Computed values

We ran HSE06 on CoPt3 (space group R-3m) and found that its formation enthalpy is -0.3 eV atom⁻¹. We ran PBEsol on Th3P4 (thorium(IV) phosphide) (space group R-3m) and found that its formation enthalpy is -1.2 eV atom⁻¹. When Th3P4 (I-43d) is measured, the formation enthalpy is -273 kcal/mol (single crystal, 298 K). We ran PBEsol on Sn3Ge5 (space group P-43m) and found that its formation enthalpy is 0.0 eV atom⁻¹. When SrSc2In3 (space group P4/mmm) is calculated with vdW-DF-cx (remark: doubtful: it includes the strain energy of another functional's geometry), the formation enthalpy is -0.5 eV atom⁻¹. We ran LDA on SbSI (antimony sulfoiodide) (space group C2/m) and found that its formation enthalpy is -0.6 eV atom⁻¹. Experimentally, SbSI (phase not stated) has a formation enthalpy of -25.4 kcal/mol (vapour pressure measurement). We ran LDA on BaZnAl3 (space group I4mm) and found that its formation enthalpy is -0.3 eV atom⁻¹. We ran HSE06+D3(BJ) on Sc2AsPSe8 (space group C2) and found that its formation enthalpy is -0.7 eV atom⁻¹. We ran HSE06 on Nb3Se2 (space group R-3m) and found that its formation enthalpy is -0.3 eV atom⁻¹. When Mg2SiSn (space group I4/mmm) is calculated with r2SCAN+D3(BJ), the formation enthalpy is 0.0 eV atom⁻¹. We ran PBEsol on Mg3CdS4 (space group Cmmm) and found that its formation enthalpy is -1.2 eV atom⁻¹. When CsBaP (space group P4/nmm) is calculated with SCAN+rVV10, the formation enthalpy is -0.9 eV atom⁻¹. When Mg4STe3 (space group R3m) is calculated with r2SCAN, the formation enthalpy is -1.2 eV atom⁻¹.